Calculated properties

Formula, System, Functional, Remark, Result
"NO/porous graphene (one molecule, free-standing sheet, one C6 ring removed, 6 rim atoms with one H each)", -, rev-vdW-DF2 on r²SCAN+rVV10 geometries, "r2SCAN+rVV10 missed its lab check on the few such cases measured; bonds of the sheet break open; the molecule pulls one of the sheet's atoms from its place; one such state, which may not be the lowest", ΔE_chem vs free gas 0.143 eV
"lone H2S molecule on free-standing monolayer h-BN with a 10-atom double-hexagon pore, one H bonded to each of its 8 edge atoms", "the relaxed defect's two sides differ, and one is called the upper", RPBE-D3(0) on r²SCAN+rVV10 geometries, "r2SCAN+rVV10 missed its lab check on the few such cases measured; partly strain, at r2SCAN+rVV10's lattice constant; only a gas that has settled in a well meets a barrier", permeation transition-state energy relative to the gas phase -0.010 eV